We ran ωB97M-V/C-PCM//B3LYP-D4 on HF attack in water that cleaves the Si–N bond at the SiF-NH corner of a Si4(NH)6 cage (a model of silicon nitride with the other corners H-capped) (3 additional explicit H₂O, etchant at 1 mol L⁻¹, associative reaction path) (remark: this method missed its lab check) and found that its ΔG_RC relative to isolated reactants (T = 25 °C) is 22.0 kJ mol⁻¹, its first transition-state free energy referenced to the reactants at infinite separation (silicon–fluorine bond formation, 25 °C) is 41.0 kJ mol⁻¹, its G_rel of the 1st intermediate (adduct, T = 25 °C, referenced to separated reactants) is -32.2 kJ mol⁻¹, its second-intermediate free energy referenced to the free reactants (adduct, 25 °C) is -31.7 kJ mol⁻¹ and its Gibbs free energy of the product complex relative to the separated reactants at 25 °C is -112.9 kJ mol⁻¹. When the reaction H(g) + H* → H2(g) (abstraction by a radical) at a surface N atom on GaN (000-1) face covered with adsorbed hydrogen (H-covered to 0.75 monolayer, 1.05 nm² periodic surface cell) is calculated with r²SCAN+rVV10, the TS distance between the two H atoms that become bonded is 0.87 Å, the transition-state interatomic distance of the N–H bond broken in the reaction is 1.37 Å and the ν_i(TS), lower bound is 969 cm⁻¹. When a complex of the fluorine interstitial and sulfur substituting for oxygen in α-quartz SiO2 (charge +1, atom: S with 1 F at 1.63 Å and 2 Si at 2.22 to 2.23 Å, part of the defect) is calculated with r²SCAN, the net Bader charge on S in the ground state is -0.08 e. We ran DD-RSH-CAM on interstitial Ta in zinc-blende InP (F-43m) (remark: a lower state may be missing; a charge may not be stable; unreliable, as a larger cell changes the relaxation energy greatly; this method missed its lab check on levels) and found that its relaxation energy for electron capture in charge state +3 is 0.19 eV and its average phonon energy ⟨ħω⟩ for electron trapping at a defect of charge +3 is 27 meV. We ran ωB97M(2)//PBE0-D3(BJ) on gaseous [V(NH2)4]2 (remark: a ground state's spin is unsure) and found that its triplet energy relative to the singlet state is 0.9 kJ mol⁻¹. We ran r²SCAN+rVV10 on two-layer HfSe2 with antiparallel alignment and atomic planes ordered AbC AcB from bottom to top (stacking listed bottom to top, anions in uppercase, under an out-of-plane electric field D/ε0, positive pointing up, fixed atomic positions) (remark: not checked against measurements) and found that its calculated band-gap energy at 2 V/nm is 0.745 eV. When an ordered monolayer of the carboxylic acid C12H22O2 (R-COOH → RCOO* + H*, R = undec-10-enyl, H* on a surface anion) on adsorbate-free monoclinic HfO2(-111) surface (surface density 4.58 molecules per nm², 2 in each cell) is calculated with r²SCAN+rVV10 on rev-vdW-DF2 geometries (remark: not checked against measurements), the per-molecule reaction energy ΔE_r (from the uncoated surface and gaseous reactant, ΔE_r < 0 favorable) is -3.07 eV. When a nitrogen vacancy defect in wurtzite AlN (P63mc, no. 186) (charge 0, spin 1/2, about Cs symmetry, nucleus: N with 4 Al at 1.88 to 1.89 Å, 3.74 Å from the atom with the most spin, mean of 2 alike) is calculated with HSE, the nitrogen-14 hyperfine interaction tensor eigenvalue closest to zero is 11.6 MHz, the nitrogen-14 hyperfine interaction tensor eigenvalue with the middle absolute value is 11.7 MHz, the A(¹⁴N) principal value (largest in magnitude) is 16.3 MHz and the core-polarization contribution to the ¹⁴N isotropic hyperfine coupling constant is -1.19 MHz. We ran HISS on near-interface oxygen vacancy in a-SiO2/a-InGaZnO4 (distance from interface 1 into the amorphous InGaZnO4: 3.3 Å) (remark: one site in one model; the glass itself may hold the carrier; includes a wider rearrangement of the stack; a lower structure may be missing; the same calculation in HSE06 missed its lab check) and found that its E_t − E_v (+2/0), a-InGaZnO4 is 3.47 eV. When hydrogen interstitial in low-density a-InGaZnO4 with a density of 4.75 g cm⁻³ (structure 5, 168 atoms per cell) is calculated with HSE06 + transition-state theory with r²SCAN prefactors (remark: a learned potential made the glass; the activation energy is too high, to judge by measurements), the log₁₀ D_eff (cm² s⁻¹) at 100 °C, accounting for trapping in charge state -1, with the Fermi level at the conduction-band minimum is -21.6, the log₁₀ D_eff (cm² s⁻¹) at 200 °C, accounting for trapping in charge state -1, with the Fermi level at the conduction-band minimum is -17.3, the log₁₀ D_eff (cm² s⁻¹) at 300 °C, accounting for trapping in charge state -1, with the Fermi level at the conduction-band minimum is -14.5 and the log₁₀ D_eff (cm² s⁻¹) at 400 °C, accounting for trapping in charge state -1, with the Fermi level at the conduction-band minimum is -12.5. When the aqueous equilibrium [Ti(OH)4(H2O)2] + C10H16N2O8 ⇌ [Ti(C10H12N2O8)(H2O)] + 5 H2O (ligand, in any protonation state: ethylenediaminetetraacetate) is calculated with PBE0-D3(BJ)/SMD//B3LYP-D4 with 12 explicit outer waters (remark: not checked against measurements, and ωB97M-V/SMD's mean absolute error on binding constants is 1.8 log units), the decadic logarithm of K_eq at 25 °C is 22.6. When a free pair of neutral aluminum and xenon atoms (lowest state found, impact parameter b = 0, vs. E_cm) is calculated with scalar-relativistic PBE0 (remark: not checked against measurements), the turning-point distance for a collision energy of 1 eV is 2.464 Å, the turning-point distance for a collision energy of 3 eV is 2.138 Å, the turning-point distance for a collision energy of 10 eV is 1.777 Å, the turning-point distance for a collision energy of 30 eV is 1.450 Å, the turning-point distance for a collision energy of 100 eV is 1.083 Å and the turning-point distance for a collision energy of 300 eV is 0.803 Å. We ran r²SCAN+rVV10 on polar orthorhombic HfO2 (space group 29) with cation-site Pb at 3.12% and compensating O vacancies on 1.56% of the O sublattice (zero stress, one Hf31PbO63 special quasirandom structure (SQS)) (remark: not checked against measurements) and found that its a-axis lattice parameter is 5.247 Å, its b-axis lattice constant is 5.014 Å and its lattice constant c is 5.061 Å. We ran rev-vdW-DF2 on the decomposition of surface-bound CH2 to surface-bound CH and H on Ir(111) with 5.8 coadsorbed I atoms per nm² (in-plane cell area 1.03 nm²) (remark: the saddle is mainly another motion than the bond's breaking) and found that its C-H separation at the saddle point for the dissociating bond is 1.15 Å, its abs(ν_imag) at the TS, rigid slab is 165 cm⁻¹, its transition-state net Bader charge of the adsorbate is -0.24 e and its zero-point energy contribution to the forward activation barrier is -0.06 eV. We ran rev-vdW-DF2 on r²SCAN+rVV10 geometries on the reaction Si-O + H2 → Si-H + H-O of one molecule with one Si-O bond in amorphous SiOCN with 11 at.% H (Si40O40N18C10H14 model) (averaged over 3 representative bonds) (remark: barely checked against measurements; the glass is a bond-switching model; probably about 0.2 eV too low, to judge by coupled cluster on molecules; at some sites the attacked bond doesn't fully break) and found that its E_TS (vs. free gas + empty glass) is 2.75 eV and its energy barrier relative to the most stable pre-reaction complex at the bond is 2.73 eV. We ran rev-vdW-DF2//r²SCAN+rVV10 on the reaction Hf(NMe2)4 → C8H23HfN4* + H* (by C-H scission; Hf(NMe2)4 = tetrakis(dimethylamido)hafnium) on clean CoSi2(111) surface with Si-Co-Si trilayer termination (A = 1.10 nm² per cell) (remark: r2SCAN+rVV10 missed its lab check on barriers) and found that its energy barrier with respect to the adsorbed state is 1.23 eV and its saddle-point energy relative to the isolated reactants is -1.92 eV.